{"compound": "As dangling bond (back-bonded to two Ga and one Al) near the Al2O3/As-terminated GaAs(001) interface", "system": "1.0 Å into the GaAs from interface 2, the lower As-terminated (001) face of GaAs against Al2O3, total charge 0, reaction: As-H + H2O → As-OH + H2", "method": "HSE06", "remark": "one path at one site in one model; more than one step, with one saddle converged; not checked against measurements", "transition-state energy relative to the isolated neutral passivated site and gas-phase H2O [eV]": 2.82}